DFT results

At the DFT-r2SCAN level, Lu4S4TeSe (C2/m) shows a directionally averaged hole effective mass (harmonic mean) of 0.681 m0.
At the DFT-r2SCAN level, half-Heusler HfIrBi shows a volume of 22.0 Å^3/atom.
According to SCAN+rVV10, HfNiCuIn (F-43m, #216) has an average DOS within approximately ±0.2 eV of the Fermi level of 0.376 states/eV per atom and a Fermi-surface average of vF of 4.683 10⁵ m/s.
According to DFT-r2SCAN, Y3Co2Pd (P4/mmm, #123) has an average DOS within approximately ±0.4 eV of the Fermi level of 0.440 states/eV per atom, a DOS spin polarization near EF of 25.73 %, an ω_max(Γ) of the simulation cell of 191.8 cm-1 and a maximum local spin moment of 1.380 μ_B.
According to GFN1-xTB (tight binding), Ga4As3Sb (R3m) has a volume of 25.3 Å^3/atom.
At the DFT-PBEsol level, Hf2TaIrO8 (Cmm2) shows an isotropic aggregate VS of 2.845 km/s and a ΘD (elastic) of 417.5 K.
At the DFT-r2SCAN level, Mo2IrSi3 (P4/mmm, #123) ((110) biaxial strain, ε = +2%) shows a lowest Γ-point phonon frequency excluding acoustic modes (imaginary reported as negative) of 41.03 cm-1.
According to MS-PBEl, TiMnPb (P6_3/mmc, #194) (remark: doubtful) has an average DOS within approximately ±0.2 eV of the Fermi level of 0.557 states/eV per atom, a DOS spin polarization near EF of -25.29 % and a maximum local spin moment of 3.694 μ_B.
At the AM05 level, Ti2PdCu (P4/mmm, #123) shows a formation energy per atom of -0.26 eV per atom.
According to PET-OMat-S (machine-learned potential), In3N2As (Cm) has a volume of 19.7 Å^3/atom.
According to DFT-r2SCAN, Be2Cd3SeS4 (Cm, #8) has a calculated electronic band gap of 2.22 eV.
According to CHGNet 0.3.0 (machine-learned potential), NaLiCuPS4 (I-4) (+1.6% biaxial strain in the (001) plane) has a volume of 20.1 Å^3/atom.